{"formula": "rhombohedral HgMg3Te4", "sg": "R3m", "case": "temperature: 300, bands: hse06, carriers: electrons, doping: 19", "xc": "AMSET without the carriers' screening of phonons (r²SCAN's bands fitted to HSE06's, with spin-orbit coupling)", "electron mobility at room temperature (AMSET) [cm2/V·s]": 247, "electron drift mobility along the second-best axis at room temperature from AMSET [cm2/V·s]": 312, "POP share of the total electron scattering rate at room temperature (pure crystal) [%]": 97, "inverse electron lifetime due to polar phonons in the impurity-free crystal at room temperature [per ps]": 48.3, "AMSET-calculated mobility at room temperature for an electron concentration of 10¹⁹ cm⁻³ [cm2/V·s]": 145, "n-type electrical conductivity from AMSET at a carrier density of 10¹⁹ cm⁻³ and T = 300 K [S/cm]": 233}
{"formula": "orthorhombic RuSi2", "sg": "Cmce", "xc": "AMSET without the carriers' screening of phonons (r²SCAN's bands fitted to HSE06's, with spin-orbit coupling)", "electron mobility at room temperature (AMSET) [cm2/V·s]": 284, "peak n-type thermoelectric power factor S²σ at room temperature from AMSET [μW/(cm K²)]": 15.3, "Seebeck coefficient calculated with AMSET at room temperature and an electron concentration of 10¹⁹ cm⁻³ [uV/K]": -234, "zT_max (n-type, 300 K, assumed κ_lat)": 0.38, "electron drift mobility along the second-best axis at room temperature from AMSET [cm2/V·s]": 281, "inverse electron lifetime due to polar phonons in the impurity-free crystal at room temperature [per ps]": 12.2}